Calculated properties

(0001)-oriented hexagonal BaPdTe surface (P6$_3$/mmc, No. 194), outermost layer half a layer of Ba, subsurface PdTe, from the bulk band edges; hybrid DFT (HSE06) (remark: The ionisation energy lies outside the usual range, so it may be wrong); E$_{vac}$ − E$_{CBM}$ 0.6 eV
(100)-oriented tetragonal Ba$_3$GeO$_5$ surface (P4/ncc, No. 130), outermost layer Ba, subsurface O, from the bulk band edges; hybrid DFT (HSE06); E$_{vac}$ − E$_{CBM}$ -0.7 eV
(100)-oriented orthorhombic SrBi$_2$Ta$_2$O$_9$ surface (Cmc2$_1$, No. 36), outermost layer O, subsurface Bi, from the bulk band edges; hybrid DFT (HSE06); E$_{vac}$ − E$_{CBM}$ 2.2 eV; vs experimental value: SrBi2Ta2O9 (Cmc21): electron affinity 3.4 eV (film, XPS)
(001)-oriented tetragonal spinel LiZnNbO$_4$ surface, outermost layer half a layer of Zn, subsurface O, from the bulk band edges; DFT (r2SCAN); E$_{vac}$ − E$_{CBM}$ 3.8 eV
(100)-oriented orthorhombic SrNiC$_2$ surface (Amm2, No. 38), outermost layer half a layer of Sr, subsurface NiC$_2$, from the bulk band edges; hybrid DFT (HSE06); E$_{vac}$ − E$_{CBM}$ 1.4 eV
(10$\bar{1}$)-oriented triclinic Bi$_4$MgO$_8$ surface (P$\bar{1}$, No. 2), outermost layer Bi, subsurface O, from the bulk band edges; hybrid DFT (HSE06); E$_{vac}$ − E$_{CBM}$ 3.1 eV
LuRu3O9 (P21/m), (001) surface, ending in 2 O over 2 O and Ru2O, from the bulk band edges; hybrid DFT (HSE06); E$_{vac}$ − E$_{CBM}$ 6.2 eV
(100)-oriented orthorhombic BaLaAgTe$_2$S surface (Cmcm, No. 63), outermost layer BaLaAgTe$_2$S, subsurface BaLaAgTe$_2$S, from the bulk band edges; r2SCAN+rVV10; E$_{vac}$ − E$_{CBM}$ 3.3 eV
stannite Cu2ZnSiTe4 (I-42m), (101) surface, ending in half a plane of Zn over Te, from the bulk band edges; hybrid DFT (HSE06); E$_{vac}$ − E$_{CBM}$ 4.2 eV
(112)-oriented tetragonal Mg$_2$ZnMoN$_4$ surface (I$\bar{4}$2m, No. 121), outermost layer 3 N, subsurface Mg$_2$ZnMo, from the bulk band edges; DFT (r2SCAN); E$_{vac}$ − E$_{CBM}$ 4.4 eV
(010)-oriented triclinic Ba(PF$_6$)F surface (P$\bar{1}$, No. 2), outermost layer half a layer of F, subsurface F, from the bulk band edges; hybrid DFT (HSE06); E$_{vac}$ − E$_{CBM}$ 1.2 eV
(001)-oriented orthorhombic CuRhSnS$_4$ surface (Imma, No. 74), outermost layer Cu, subsurface Rh$_2$S$_4$, from the bulk band edges; DFT (r2SCAN); E$_{vac}$ − E$_{CBM}$ 4.6 eV
Rb2KBiF6 (rubidium potassium bismuth fluoride) (Fm-3m, no. 225), (100) surface, KBiF4-terminated, with F beneath, from the bulk band edges; DFT (r2SCAN); E$_{vac}$ − E$_{CBM}$ -0.9 eV
(011)-oriented orthorhombic CdAsP surface (I2$_1$2$_1$2$_1$, No. 24), outermost layer half a layer of Cd, subsurface As, from the bulk band edges; hybrid DFT (HSE06); E$_{vac}$ − E$_{CBM}$ 3.2 eV
(100)-oriented tetragonal ordered Sr$_{0.5}$Ca$_{0.5}$O surface (I4$_1$/amd, No. 141), outermost layer SrCaO$_2$, subsurface SrCaO$_2$, from the bulk band edges; hybrid DFT (HSE06); E$_{vac}$ − E$_{CBM}$ -0.4 eV
LuMoO4Br (P-1), (01-1) surface, ending in O over Br and Lu, from the bulk band edges; DFT (r2SCAN); E$_{vac}$ − E$_{CBM}$ 5.5 eV
Ca2SnO4 (Pbam), (010) surface, ending in O over Ca, from the bulk band edges; hybrid DFT (HSE06); E$_{vac}$ − E$_{CBM}$ 1.4 eV
(011)-oriented orthorhombic BaSn$_2$S$_5$ surface (Pccn, No. 56), outermost layer S, subsurface S and S, from the bulk band edges; r2SCAN+rVV10; E$_{vac}$ − E$_{CBM}$ 4.3 eV
(10$\bar{1}$0)-oriented trigonal Ca$_3$Fe$_3$SbSi$_2$O$_{14}$ surface (P321, No. 150), outermost layer O, subsurface Ca, from the bulk band edges; hybrid DFT (HSE06); E$_{vac}$ − E$_{CBM}$ 4.4 eV
(10$\bar{1}$1)-oriented hexagonal CaGa$_2$As$_2$ surface (P6$_3$/mmc, No. 194), outermost layer half a layer of CaGa$_2$, subsurface Ga, from the bulk band edges; DFT (r2SCAN); E$_{vac}$ − E$_{CBM}$ 3.0 eV
(010)-oriented monoclinic TiVO$_4$ surface (P2$_1$/c, No. 14), outermost layer 2 O, subsurface TiV, from the bulk band edges; r2SCAN+U; E$_{vac}$ − E$_{CBM}$ 6.0 eV
(110)-oriented orthorhombic Mg$_6$Sn$_2$Ge surface (Immm, No. 71), outermost layer 3 Mg, subsurface Sn$_2$Ge, from the bulk band edges; hybrid DFT (HSE06); E$_{vac}$ − E$_{CBM}$ 2.9 eV
K2MgCl4 (I4/mmm), (001) surface, ending in Cl over K, from the bulk band edges; r2SCAN+rVV10; E$_{vac}$ − E$_{CBM}$ 0.9 eV
(112)-oriented tetragonal LaY(AsO$_4$)$_2$ surface (I$\bar{4}$, No. 82), outermost layer O, subsurface O, from the bulk band edges; DFT (r2SCAN); E$_{vac}$ − E$_{CBM}$ 2.9 eV